DFT results

ZnTiO3 (Cmc21) by DFT (PBEsol) (remark: doubtful) -> electron effective mass 2.08 m0
Ca2CdI6 (C2/m, #12) by rVV10 -> electron effective mass 0.31 m0
Sc2Se2Te (R3m, #160) by r²SCAN+rVV10 -> electron effective mass 0.51 m0
ordered Mg0.2Zn0.8O (R-3m, #166) by DFT (PBEsol) -> electron effective mass 0.22 m0